Calculated properties

With r2SCAN, we obtain for Ba12AgAu6 (space group Im-3, no. 204) an elastic constant C11 of 25.3 GPa, an elastic constant C12 of 8.0 GPa and an elastic constant C44 of 2.4 GPa.
Calculations on SrSnGeO5 (space group C2/c, no. 15) with r2SCAN (remark: elastically unstable) yield an elastic constant C44 of 15.4 GPa, an elastic constant C55 of 73.9 GPa, an elastic constant C66 of 45.3 GPa, an elastic constant C15 of 41.6 GPa, an elastic constant C25 of 4.9 GPa and an elastic constant C35 of -17.1 GPa.
With r2SCAN, we obtain for HoAu (space group Cmcm, no. 63) an elastic constant C11 of 115 GPa, an elastic constant C12 of 68.6 GPa, an elastic constant C13 of 73.8 GPa, an elastic constant C22 of 150 GPa, an elastic constant C23 of 87.5 GPa and an elastic constant C33 of 136 GPa.
With r2SCAN, we obtain for BaCaTiO4 (space group P21/m) (remark: elastically unstable) an elastic constant C44 of 6.5 GPa, an elastic constant C55 of 34.4 GPa, an elastic constant C66 of 11.0 GPa, an elastic constant C15 of -18.7 GPa, an elastic constant C25 of -4.4 GPa and an elastic constant C35 of -7.2 GPa.